Simulation summary

chalcopyrite BeGeN₂ was studied in r2SCAN+rVV10, where its net spin moment equals 0.00 Bohr magnetons per atom. Within r²SCAN, BeGa₂SiAs₄ [I4̄, no. 82] is found to have a net spin moment of 0.00 Bohr magnetons per atom. Sc₃AlO₂ [P6₃/mmc, no. 194] was studied in PBEsol, where its net spin moment equals 0.00 Bohr magnetons per atom. Within r2SCAN+rVV10, tellurium(VI) oxide (TeO₃) [Im3̄, no. 204] is found to have a net spin moment of 0.00 Bohr magnetons per atom. Within PBEsol, β-zirconium monosilicide is found to have a net spin moment of 0.00 Bohr magnetons per atom. Within r²SCAN, LiCuMg3S4 [R3m] is found to have a net spin moment of 0.00 Bohr magnetons per atom. Nd₂PtSi₃ [Fmmm, no. 69] was studied in PBEsol (remark: 4f moments left out), where its net spin moment equals 0.00 Bohr magnetons per atom. HfNF [Imma, no. 74] was studied in r²SCAN, where its net spin moment equals 0.00 Bohr magnetons per atom. TiTa2GeC2 [P63mc] was studied in r²SCAN, where its net spin moment equals 0.00 Bohr magnetons per atom. Zr₃P [P4₂/n, no. 86] was studied in r²SCAN, where its net spin moment equals 0.00 Bohr magnetons per atom. Nb₂CS MAX phase [P6₃/mmc, no. 194] was studied in LDA, where its net spin moment equals 0.00 Bohr magnetons per atom. Within r²SCAN, NaCuSi₃S₇ [P3₁, no. 144] is found to have a net spin moment of 0.00 Bohr magnetons per atom.